Simulation summary

Within r²SCAN, FeAg2Al3Ga3 (space group P-62m) (on the lattice of FeZn2Al3Ga3) is found to have a mean density of states in a window of roughly ±0.2 eV centred on E_F of 0.582 states/eV per atom.